Calculated properties

Compound  Case  Functional  Remark  Result
isolated TiO<sub>2</sub>(101) slab of 6 cation layers cleaved from bulk anatase (I41/amd)  bare 2×1 slab cell with 2 N on O sites and 1 vacant O site per 39 Å² cell, dopants in the outermost cation layer  one-shot HSE06 on r2SCAN+rVV10 orbitals and geometries  not checked against measurements; the k-mesh can miss a band edge  vacuum level on the side nearer the dopants minus the valence band edge energy 6.83 eV; far-side ionization potential (IP) 7.67 eV
α-cristobalite SiO2(101) with 4.9 single silanols per nm²  reaction O-Zr(NEtMe)3* + OH → O-Zr(NEtMe)2(NMeCHMe)* + H2O (hydrogen abstraction by a radical; following O-H* + Zr(NEtMe)4 → O-Zr(NEtMe)3* + HNEtMe; the grafted Zr is bonded to one O and one OH of the surface), 1.63 nm² cell  HSE06-D3(BJ)//r2SCAN+rVV10  not checked against measurements  E(separated products) − E(separated reactants) -1.30 eV
H interstitial in 3:1:2 (In:Al:Zn) amorphous In-Al-Zn oxide  average over 4 sites with 2 In around the site  HSE06  a learned potential made the glass; probably too shallow; leaves out levels buried in the valence band  filled Kohn-Sham level of H relative to the conduction band minimum, charge -1 -1.96 eV
[La(H<sub>3</sub>SiO<sub>4</sub>)(OH)(H<sub>2</sub>O)<sub>6</sub>]⁺ in aqueous solution  square antiprismatic, singlet, ligand bound by 1 O, protonated at O ×3; ligand, in any protonation state: silicate  ωB97M-V/SMD//B3LYP-D4 with no outer waters  -  intrinsic atomic orbital (IAO) charge of the La atom 1.68 e; net charge on the H<sub>3</sub>SiO<sub>4</sub> ligand from IAO population analysis -0.77 e; IAO charge per coordinated H2O (avg.) 0.11 e; net charge of the coordinated OH group in the intrinsic atomic orbital basis -0.55 e; partial charge on the most positive H atom from intrinsic atomic orbital analysis 0.426 e